Calculated properties

Q: What does rigid-ion Morse (force field) give for Ba2SrTi3O9 (Pmm2) (+2% uniaxial strain along [010]) (remark: doubtful)?
A: The strain energy is 2.094 meV/atom and the uniaxial tensile stress (negative in compression) is 2.619 GPa.

Q: What does PET-OMat-S (machine-learned potential) give for FeCoNi (Imm2) (+0.5% uniaxial deformation along [010])?
A: The strain energy is 0.099 meV/atom and the uniaxial tensile stress (negative in compression) is 0.561 GPa.

Q: What does DFT (r2SCAN) give for Pd6AlBBi (P-6) (uniaxial [0001] strain of -3.6%, laterally clamped) (remark: doubtful)?
A: The strain energy is 14.92 meV/atom.

Q: What does DFT-PBEsol give for KAgO (I4/mmm) (+3% shear strain between [110] and [001])?
A: The strain energy is 0.537 meV/atom and the tangential stress is 0.263 GPa.

Task: estimate the BKS (force field) result for stishovite (SiO2) (P42/mnm) ([001]–[100] shear strain: +3.6%).
Answer: strain energy 8.491 meV/atom and tangential stress 9.885 GPa

Q: What does rigid-ion Morse (force field) give for rock-salt ZnO (Fm-3m) (-3% biaxial strain in the (110) plane, other dimensions held)?
A: The strain energy is 26.04 meV/atom and the average in-plane stress (tensile positive) is -16.70 GPa.

Q: What does MACE-MPA-0+D3(BJ) (machine-learned potential) give for Mo4S7Se (P3m1) (-0.5% (0001) biaxial strain)?
A: The strain energy is 1.000 meV/atom and the average in-plane stress (tensile positive) is -1.794 GPa.

Q: What does PET-OMAD-S (machine-learned potential) give for Ta5N6 (P63/mcm) (uniaxial [11-20] strain of +1%, laterally clamped)?
A: The strain energy is 1.642 meV/atom and the uniaxial tensile stress (negative in compression) is 4.828 GPa.

Q: What does PET-MAD-S 1.6 (machine-learned potential) give for WTiO4 (Cmmm) (+2% uniaxial deformation along [001])?
A: The strain energy is 3.637 meV/atom and the uniaxial tensile stress (negative in compression) is 5.128 GPa.

Q: What does PET-OMAD-S (machine-learned potential) give for TiHfCN (R-3m) (uniaxial [11-20] strain of +2%, laterally clamped)?
A: The strain energy is 5.889 meV/atom and the uniaxial tensile stress (negative in compression) is 8.649 GPa.

Task: estimate the PET-OMat-S (machine-learned potential) result for Ni2InBi (Pmn21) (+3.6% uniaxial deformation along [010]).
Answer: strain energy 3.285 meV/atom and uniaxial tensile stress (negative in compression) 1.516 GPa

Q: What does DFT (r2SCAN) give for Ti2IrNiSi2 (P21/m) (-1.5% uniaxial deformation along [001])?
A: The strain energy is 2.661 meV/atom and the uniaxial tensile stress (negative in compression) is -3.862 GPa.

Task: estimate the DFT-PBE result for GeSc2Se2Te2 (Imm2) (-3% uniaxial strain along [001], other dimensions held).
Answer: strain energy 8.573 meV/atom and uniaxial tensile stress (negative in compression) -3.660 GPa

Q: What does PET-MAD-S 1.6 (machine-learned potential) give for InGaN2 (P3m1) (-1.2% uniaxial deformation along [1-100])?
A: The strain energy is 1.300 meV/atom and the uniaxial tensile stress (negative in compression) is -2.490 GPa.

Task: estimate the Stillinger-Weber (force field) result for zinc blende CdS (-1.5% (111) biaxial strain).
Answer: strain energy 4.962 meV/atom and average in-plane stress (tensile positive) -2.180 GPa

Q: What does DFT (r2SCAN) give for rutile GeO2 (P42/mnm) (+1.5% (001) biaxial strain)?
A: The strain energy is 4.931 meV/atom and the average in-plane stress (tensile positive) is 5.877 GPa.

Q: What does DFT-PBE give for MgZnO2 (P3m1) (-1.5% (0001) biaxial strain)?
A: The strain energy is 4.107 meV/atom and the average in-plane stress (tensile positive) is -3.163 GPa.

Q: What does MACE-MPA-0 (machine-learned potential) give for Au3TaS2Te2 (Cmm2) (-1.6% biaxial strain in the (010) plane)?
A: The strain energy is 1.791 meV/atom and the average in-plane stress (tensile positive) is -0.662 GPa.

Task: estimate the DFT-PBE result for SnSi6C7 (R3m) ([0001]–[1-100] shear strain: +4.5%).
Answer: strain energy 9.589 meV/atom and tangential stress 6.067 GPa

Q: What does DFT (r2SCAN) give for CaSO4 (F-43m) (-2% uniaxial deformation along [111])?
A: The strain energy is 0.733 meV/atom and the uniaxial tensile stress (negative in compression) is -0.440 GPa.

Q: What does DFT (r2SCAN) give for InAlSb2 (Amm2) ([100]–[010] shear strain: +4.5%) (remark: doubtful)?
A: The strain energy is 4.896 meV/atom.

Q: What does DFT-PBEsol give for Rb5Cl3Br2 (Immm) (-0.5% (001) biaxial strain)?
A: The strain energy is 0.319 meV/atom and the average in-plane stress (tensile positive) is -0.140 GPa.

Task: estimate the DFT-PBEsol result for Mg2SnSiN4 (I-4) (+3% biaxial strain in the (001) plane, other dimensions held).
Answer: strain energy 20.71 meV/atom and average in-plane stress (tensile positive) 8.694 GPa

Task: estimate the rigid-ion Morse (force field) result for SnGe2SiO8 (Cmmm) (-0.5% uniaxial strain along [100]).
Answer: strain energy 0.331 meV/atom and uniaxial tensile stress (negative in compression) -2.185 GPa

Q: What does PET-OMat-S (machine-learned potential) give for YRe2SiC (Cmcm) ([010]–[001] shear strain: +1.2%)?
A: The strain energy is 0.476 meV/atom and the tangential stress is 0.799 GPa.

Task: estimate the PET-OMAD-S (machine-learned potential) result for wurtzite ZnS (P63mc) (+1.5% uniaxial deformation along [1-100]).
Answer: strain energy 1.272 meV/atom and uniaxial tensile stress (negative in compression) 1.399 GPa

Q: What does PBE+D3(BJ) give for WMoS4 (P-6m2) (+4.5% biaxial strain in the (0001) plane)?
A: The strain energy is 58.06 meV/atom and the average in-plane stress (tensile positive) is 11.24 GPa.

Q: What does PET-OMAD-S (machine-learned potential) give for a 2D sheet of Sn3Se5S (biaxially strained in plane by -1%)?
A: The strain energy is 2.048 meV/atom and the mean normal membrane stress (tension positive) is -0.812 N/m.

Q: What does MACE-MPA-0 (machine-learned potential) give for LaCr2BO6 (R32) (+2.25% shear strain between [1-100] and [0001])?
A: The strain energy is 0.575 meV/atom and the tangential stress is 0.744 GPa.

Task: estimate the DFT-PBEsol result for NaScF4 (P-6) (+2% (11-20) biaxial strain, out-of-plane dimension fixed).
Answer: strain energy 5.404 meV/atom and average in-plane stress (tensile positive) 4.006 GPa

Task: estimate the DFT-PBEsol result for Ge7Si (Cmm2) (+2% (001) biaxial strain, out-of-plane dimension fixed).
Answer: strain energy 9.408 meV/atom and average in-plane stress (tensile positive) 3.191 GPa

Task: estimate the r²SCAN+D3(BJ) result for a sheet of ZnCl2 (+2% biaxial strain in its plane).
Answer: strain energy 3.719 meV/atom and mean normal membrane stress (tension positive) 1.245 N/m